{"compound": "In3Al2P2As3", "space_group": "R3m", "method": "HSE", "theoretical smallest direct gap [eV]": 1.235}
{"compound": "LiBaBi", "space_group": "P4/nmm", "method": "r²SCAN", "hole mass (harmonic mean over directions) [m_e]": 0.202}